Computed values

Compound, Functional, r(Nb–N) for the bond formed in the first product [angstrom], Mayer bond order of the first product's new niobium–nitrogen bond, Nb Hirshfeld charge (first product) [e], Distance between the newly bonded H and Br atoms in the second product [angstrom], BO_Mayer(H–Br) of the new bond in product 2
the gas-phase protolysis NbBr5 + (CH3)2NNH2 → Nb(CH3N(CH3)NH)Br4 + HBr, ωB97X-D3(BJ), 1.90, 1.63, 0.67, 1.42, 0.99